Cd-doped m-ZrO$_{2}$ (P21/c), 6.25 cat% Cd, with 3.12% compensating O vacancies (no applied stress, one SQS realization with cell contents Zr$_{30}$Cd$_{2}$O$_{62}$) was studied in DFT (PBEsol), where its ⟨ε^S⟩, static relative permittivity equals 20.2, its lowest principal static dielectric constant at constant strain equals 17.3, its median principal value of the static relative permittivity tensor, constant strain equals 21.1 and its highest principal static k value at fixed strain equals 22.2. polar o-ZrO$_{2}$ with 3.12% of the cations replaced by Ca and 1.56% of the O sites left vacant as compensation ((111) film, in-plane biaxial strain +2%, a single quasi-random Zr$_{31}$CaO$_{63}$ configuration) was studied in DFT (r2SCAN) (remark: not checked against measurements), where its ⟨ε^S⟩, static relative permittivity equals 29.0, its out-of-plane static dielectric constant at fixed strain equals 28.5, its ε$_{∞}$ (mean) equals 4.95, its static dielectric tensor component ε$_{11}$ at fixed strain, with 1 along the long axis a equals 22.8, its clamped static relative permittivity along b equals 30.9 and its ε$_{cc}$(0) at fixed strain, c being the polar axis equals 33.4. Within DFT-LDA, Ti-substituted Pca2₁ ZrO$_{2}$, 3.12% of cation sites (no applied stress, one SQS realization with cell contents Zr$_{31}$TiO$_{64}$) is found to have a ⟨ε^S⟩, static relative permittivity of 25.5, a static dielectric tensor component ε$_{11}$ at fixed strain, with 1 along the long axis a of 22.1, a clamped static relative permittivity along b of 28.0 and an ε$_{cc}$(0) at fixed strain, c being the polar axis of 26.5. tetragonal (P42/nmc) HfO$_{2}$ co-doped with 6.25 at.% Al and 6.25 at.% Ta (cation basis) (polar-phase (001) in-plane lattice, ε$_{∥}$ = +2%, this phase in its lowest-energy epitaxial orientation, single quasirandom Hf$_{28}$Al$_{2}$Ta$_{2}$O$_{64}$ supercell) was studied in r2SCAN+rVV10 (remark: this method missed its lab check; the tetragonal cell is distorted, and is tetragonal only on average), where its ⟨ε^S⟩, static relative permittivity equals 31.9, its strain-clamped static relative permittivity normal to the film, fourfold axis perpendicular to the film normal equals 32.6, its lowest principal static dielectric constant at constant strain equals 16.8, its median principal value of the static relative permittivity tensor, constant strain equals 32.4 and its highest principal static k value at fixed strain equals 46.4.